Crystal & Symmetry & Method & Result \\
\hline
YSc₃Zn₄ & #123 & r2SCAN & interband contribution to ε2 at 0.5 eV 24; interband contribution to ε2 at 0.75 eV 6.6; interband contribution to ε2 at 1 eV 8.5; interband contribution to ε2 at 1.25 eV 20; interband contribution to ε2 at 1.5 eV 20; interband contribution to ε2 at 2 eV 17 \\
LaPt₂GaSi & #129 & r2SCAN & unscreened Drude plasma energy 4.66 eV; lowest bare plasma energy over all polarisations 2.77 eV; lowest bulk plasmon energy 14.55 eV; −ε′/ε″ (633 nm) 0.26; solar absorptance αs (opaque) 40 %; luminous transmittance of a 10 nm thick film 37 % \\
AgC3O4N & Pbca & r2SCAN shifted to the HSE06 gap & a-axis refractive index at 589 nm 1.83; refractive index for 589 nm light polarised parallel to the b-axis 2.49; c-axis refractive index at 589 nm 2.47 \\
Zn₃MnO₄ & #121 & r2SCAN+U & electron effective mass in the ab plane 0.22 m₀; me*[001] 0.23 m₀ \\
PdCuAg₄ & #12 & r2SCAN & CIELAB lightness L* 83; CIELAB a* (+ red, − green) 1; CIE 1976 b* coordinate 8; chroma C* 9 \\
AgSbAsO₆ & #15 & r2SCAN & electron density-of-states effective mass 6.3 m₀; effective conduction band density of states (300 K) 3.9e+20 cm⁻³; E(next same-spin CB) − E(lowest CB) 2.07 eV; hole effective mass mh* 1.5 m₀; hole DOS mass mdh 3.2 m₀; Nv at 300 K 1.5e+20 cm⁻³ \\
Na3RaAs2 & Immm & r2SCAN+rVV10 & average partial charge on sodium by Bader partitioning 0.78 e; average partial charge on radium by Bader partitioning 1.26 e; average partial charge on arsenic by Bader partitioning -1.80 e \\
Ag3Bi3NpS8 & R-3m & r2SCAN & cell volume per atom 23.5 Å3/atom \\
Sc₁₀C₃Bi₄ & #139 & r2SCAN & compression modulus 87 GPa \\
LaGaAl & #187 & r2SCAN & λ_dip (reflectance) 580 nm; dip reflectivity R_dip 44 % \\
Rh₃GeBi₂ & #36 & r2SCAN & C_abs/V of a small sphere in water (400–700 nm) 13 μm²/μm³; C_abs/V of a small sphere in water (700–1350 nm) 4.7 μm²/μm³ \\
Y₄Ru₃Ga & #123 & r2SCAN & real part of the dielectric constant at a wavelength of 633 nm -3.6; ε″(633 nm) 16 \\
ScNi₄Ga & #65 & r2SCAN & interband contribution to ε2 at 0.5 eV 100; interband contribution to ε2 at 0.75 eV 51; interband contribution to ε2 at 1 eV 40; interband contribution to ε2 at 1.25 eV 31; interband contribution to ε2 at 1.5 eV 25; interband contribution to ε2 at 2 eV 19 \\
WNi9Sb2 & P4/mmm & r2SCAN & product of resistivity and electron mean free path along the least favourable axis 24.5 ×10⁻¹⁶ Ω m²; transport spin polarisation 22 % \\
LiCaAl₃N₄ & #88 & r2SCAN & electron density-of-states effective mass 0.69 m₀; effective conduction band density of states (300 K) 1.4e+19 cm⁻³; gap to the next-higher conduction band 0.05 eV; hole effective mass mh* 1.6 m₀; hole DOS mass mdh 2.3 m₀; Nv at 300 K 8.8e+19 cm⁻³ \\
Mg₄Bi₂N & #139 & r2SCAN & cell volume per atom 20.4 Å3/atom \\
HfNiRhIn & #216 & r2SCAN & E_form -0.60 eV/atom \\
KHo(CO₃)₂ & #15 & r2SCAN shifted to the HSE06 gap & n at 589 nm along the indicatrix axis 25° from the crystallographic c axis 1.56; refractive index for 589 nm light polarised parallel to the b-axis 1.69; refractive index at 589 nm in a direction 45° from the a axis 1.69 \\
Pt4Cu3Sb & I4/mmm & r2SCAN & shortest Pt–Cu bond length 2.64 Å; shortest Pt–Sb bond length 2.74 Å \\
ScCuSi & P-62m & r2SCAN & product of resistivity and electron mean free path along the least favourable axis 61.7 ×10⁻¹⁶ Ω m² \\
SrCF & C2/m & r2SCAN shifted to the HSE06 gap & absorption threshold for vertical transitions at α = 1 μm⁻¹ 5.66 eV; calculated absorption onset relative to the band gap 0.65 eV; absorption threshold for vertical transitions at α = 10 μm⁻¹ 5.75 eV; direct contribution to the absorption coefficient at 589 nm 0.00 per μm; maximum theoretical PV efficiency for a 0.5-micrometer-thick absorber (direct absorption only) 0.0 % \\
Nb₃V₂Si₃ & #193 & r2SCAN & mean atoms-in-molecules (AIM) basin volume for Nb 15.3 Å³; mean atoms-in-molecules (AIM) basin volume for V 10.3 Å³; mean atoms-in-molecules (AIM) basin volume for Si 17.0 Å³ \\
Fe₄OF₆ & #15 & r2SCAN+U shifted to the HSE06 gap & n at 589 nm along the indicatrix axis 40° from the crystallographic c axis 1.67; refractive index for 589 nm light polarised parallel to the b-axis 1.67; refractive index at 589 nm in a direction 42° from the a axis 1.69 \\
Na4LiBi5 & P4/mmm & r2SCAN+rVV10 & unscreened Drude plasma energy 7.56 eV; lowest bare plasma energy over all polarisations 2.40 eV; lowest bulk plasmon energy 3.62 eV; transparency bandwidth above the plasmon resonance 0.09 eV; −ε′/ε″ (633 nm) 9.2; solar absorptance αs (opaque) 25 % \\